DFT results

r²SCAN+rVV10 predicts that the short-circuited Co/wz-Al0.75Y0.25N/Co heterostructure with all layers (0001)-oriented (8 cation planes thick, ordered alloy with zigzag chains of the rarer cation, hcp Co strained to fit the film, abrupt single-domain model, at the interface that the polarization points toward) (remark: not checked against measurements) has an areal density of contacts from the film's N to the electrode's Co of 2.7 per nm², a shortest length of contacts from the film's N to the electrode's Co of 2.34 Å, a mean length of contacts from the film's N to the electrode's Co of 2.34 Å, an areal density of contacts from the film's Al to the electrode's Co of 18.8 per nm², a shortest length of contacts from the film's Al to the electrode's Co of 2.52 Å and a mean length of contacts from the film's Al to the electrode's Co of 2.69 Å.